## elementary step NH3* → NH2* + H* on EtCp-covered Ru(0001) (1.9 EtCp nm⁻²), slab area 1.59 × 10⁻¹⁴ cm² per cell
RPBE//rev-vdW-DF2 results
remark: the clean surface's cell may differ in width
energy of the transition state less that on the clean surface, both relative to the gas: 0.33 eV

## bond scission N2H4(a) → NH2NH(a) + H(a) on Mo(110) with an ethylbenzene adlayer of 1.1 molecules/nm², 1.75 nm² cell, PhEt: ethylbenzene
rev-vdW-DF2 results
remark: this method missed its lab check on clean surfaces' barriers; the clean surface's cell may differ in width
energy of the transition state less that on the clean surface, both relative to the gas: 0.11 eV